Calculated properties

When polar orthorhombic (Pca21) HfO2 with Sr on 3.12% of the cation sites and compensating vacancies on 1.56% of the O sites (clamped to the polar phase's (001) plane at +3% biaxial strain, in its own lowest orientation, one quasi-random Hf31SrO63 cell) is calculated with r2SCAN+rVV10, the effective coordination number of Sr is 6.2, the mean bond length of Sr is 2.458 Å, the effective coordination number of Hf is 6.4, the mean bond length of Hf is 2.134 Å, the effective coordination number of O is 3.2 and the mean bond length of O is 2.137 Å.
We ran r2SCAN+rVV10 on Sr-doped m-ZrO<sub>2</sub> (P21/c), 3.12 cat% Sr, with 1.56% compensating O vacancies (coherent with the (111) plane of the polar phase at +3% biaxial strain, in its own most stable orientation, one SQS supercell (Zr<sub>31</sub>SrO<sub>63</sub>)) and found that its effective coordination number of Sr is 5.8, its mean bond length of Sr is 2.421 Å, its effective coordination number of Zr is 6.6, its mean bond length of Zr is 2.142 Å, its effective coordination number of O is 3.3 and its mean bond length of O is 2.142 Å.
When SrTiO<sub>3</sub> (perovskite, 4 f.u. cell, 1 Ba in place of Sr) ((110) film at -2% biaxial strain, space group Pmm2) is calculated with r2SCAN+rVV10 (remark: not checked against measurements; for one orientation of the dopants; its symmetry isn't settled), the effective coordination number of Sr is 11.8, the largest displacement of Sr from its ideal site is 0.08 Å, the mean bond length of Ti is 1.937 Å, the shortest bond of Ti is 1.890 Å, the effective coordination number of Ti is 5.8 and the largest displacement of Ti from its ideal site is 0.10 Å.
When monoclinic (P21/c) HfO2 with Sr on 6.25% of the cation sites and compensating vacancies on 3.12% of the O sites, with the dopants filling adjacent cation planes in turn, normal to the polar phase's b axis (stress-free, Hf30Sr2O62 cell) is calculated with r2SCAN+rVV10, the effective coordination number of Sr is 6.2, the mean bond length of Sr is 2.453 Å, the effective coordination number of Hf is 6.4, the mean bond length of Hf is 2.115 Å, the effective coordination number of O is 3.2 and the mean bond length of O is 2.119 Å.